{"formula": "Al2SbAs", "sg": "P-4m2, no. 115", "case": "Sn substitutional on As (Sn_As), ordered alloy", "xc": "r2SCAN+rVV10", "tin Bader net charge at a total defect charge of 0 [e]": -1.67, "tin Bader net charge at a total defect charge of -1 [e]": -1.99}